Calculations on P21/c Hf0.5Zr0.5O2 with 6.25% of the cations replaced by Al, charge-balanced by O vacancies at 1.56% site concentration (film constrained in plane to the (001) net of the polar phase, biaxially strained by 0%, own lowest-energy orientation, alloy modeled by one Hf15Zr15Al2O63 SQS) with HSE06 on r2SCAN+rVV10 geometries (remark: not checked against measurements) yield a calculated VBM–CBM gap (counting any defect levels) of 5.39 eV.
With ωB97M-V/SMD//B3LYP-D4 with no outer waters, we obtain for the aqueous [Pb(C3H4N2)(H2O)4]²⁺ ion (roughly square pyramidal, singlet, ligand bound by 1 ring N, protonated at ring N; ligand, in any protonation state: pyrazole) a q_IAO(Pb) of 1.34 e, an intrinsic atomic orbital charge on the pyrazole ligand of 0.20 e, a mean net charge per inner-sphere water molecule in the intrinsic atomic orbital basis of 0.12 e and a maximum hydrogen IAO charge of 0.433 e.
With HSE06, we obtain for tin diffusing interstitially in wurtzite aluminum nitride (P63mc) (path: the lowest for long-range travel within one plane, charge 0) (remark: depends on the cell's size; not checked against measurements) a migration energy ΔE_m of 1.38 eV.
With HSE06 on r2SCAN geometries, we obtain for an O atom (bonded to 2 In and 1 Ga; 3.30 Å from the defect) at interstitial H (charge +1; as a hydroxyl; nearest metals In at 2.4 Å, In at 2.6 Å, Ga at 2.6 Å, Ga at 2.6 Å and Zn at 2.7 Å) in a-In–Ga–Zn–O with cation ratio In:Ga:Zn = 3:2:1 (remark: such values missed their lab check; a learned potential made the glass) a C_Q (e²qQ/h) of ¹⁷O of 5.05 MHz.
Calculations on an O atom (bonded to 3 In and 1 Ga at 1.89 to 2.36 Å) in amorphous phase of InGaZnO4 (3 K/ps quench) (defect-free, melt-quenched sample 4) with r2SCAN with semicore states (remark: such values missed their lab check; a learned potential made the glass) yield a C_Q (e²qQ/h) of ¹⁷O of 1.86 MHz.
Calculations on MoF6(a) + Si(a) → MoF5(a) + SiF(a) on Mo3Si(110) (Si-terminated) with harmonic transition-state theory on r2SCAN+rVV10//rev-vdW-DF2 (remark: the same calculation in rev-vdW-DF2 missed its lab check on barriers) yield a log₁₀(k_1/s⁻¹), forward step, per site with θ = 1 for each adsorbed reactant, T = 200 °C of 1.4, a log₁₀(k_1/s⁻¹), forward step, per site with θ = 1 for each adsorbed reactant, T = 300 °C of 3.3, a log₁₀(k_1/s⁻¹), forward step, per site with θ = 1 for each adsorbed reactant, T = 400 °C of 4.6 and a log10(k_rev/s⁻¹) at 300 °C, per site at unit coverages of -4.3.
With PBEsol, we obtain for ZnO in the B4 (wurtzite) structure ((0001) film, ε_xx = ε_yy = -3%) (remark: the same calculation in r2SCAN+rVV10 missed its lab check) an ordinary component of the high-frequency dielectric tensor, E ⊥ c of 5.28 and an electronic dielectric constant along [0001] of 5.48.
With r2SCAN + transition-state theory with r2SCAN vibrations, we obtain for interstitial Mo in Al8Mo3 (C2/m) (cell with β = 101°) (remark: this method missed its lab check on diffusion in compounds; its lowest form is Mo on Al's site plus Al interstitial; a lower path may exist) a log₁₀ of the defect's own diffusivity parallel to a (cm²/s, not multiplied by defect concentration) at 300 °C of -11.0.
Calculations on the gas-phase dissociative ionization e⁻ + VOBr3 → VOBr2⁺ + Br + 2 e⁻ with r2SCAN-D4//ωB97X-D3(BJ) (remark: not checked against measurements) yield a reaction threshold energy from thermochemistry at 0 K of 12.35 eV.
With ωB97M-V/C-PCM//B3LYP-D4, we obtain for the wet-etch reaction in which aqueous HF2⁻ cleaves the Si-N bond of SiH(NH2)2-NHSiH3 (a molecular model of polysilazane or H-rich nitride) (3 extra explicit H2O, [etchant] = 1 M, associative pathway) (remark: this method missed its lab check; probably overstates the barrier, as another protonated group would leave first; ωB97M-V's Si-N barriers are far below those from measured etch rates) a ΔG‡(25 °C, largest rise from reactants or any earlier minimum) of 65.2 kJ/mol and a decadic logarithm of the Eyring–Polanyi rate per bond in s⁻¹ at 25 °C with etchant at 1 mol dm⁻³ of 1.4.
Calculations on MoI4/SiHCl3/H2 thermal ALD of MoSi2 (dosed in that order) on Si-terminated t-MoSi2(112) (t = tetragonal) (doses: 10 Pa for 2 s then 100 Pa for 10 s then 100 Pa for 10 s, with 5 s purges) with a mean-field microkinetic model on r2SCAN+rVV10//rev-vdW-DF2 (worse than guessing on published processes) (remark: this model missed its lab check; growth from the precursor alone may be false; unlimited, CVD-like growth from an endless supply of gas, off the film's composition, with solid MoI2 favoured) yield a net growth per cycle of molybdenum at a deposition temperature of 400 °C of 3.5 atoms/nm² and a net growth per cycle of silicon at a deposition temperature of 400 °C of 0.0073 atoms/nm².
With rev-vdW-DF2, we obtain for one K atom on free-standing pristine monolayer 1H-NbS2 (remark: the same calculation in r2SCAN+rVV10 missed its lab check) an adsorption energy at the most stable site, relative to the isolated atom (positive = bound) of 3.57 eV, an E_TS (through-sheet penetration, free atom = 0) of 3.94 eV, a most favourable site energy per K atom relative to bulk K of -2.74 eV and an energy of the penetration transition state referenced to bulk K of 4.77 eV.